Task: estimate the r2SCAN result for monoclinic AlCu11La [C2/m, No. 12].
Answer: magnitude of the Al quadrupole coupling constant 5.17 MHz and maximum aluminum nuclear quadrupole resonance (NQR) frequency 1.40 MHz

Q: What does r2SCAN give for cubic Co7Ge6Hf4 [Im-3m, No. 229]?
A: The magnitude of the Ge quadrupole coupling constant is 24.2 MHz and the maximum germanium nuclear quadrupole resonance (NQR) frequency is 4.03 MHz.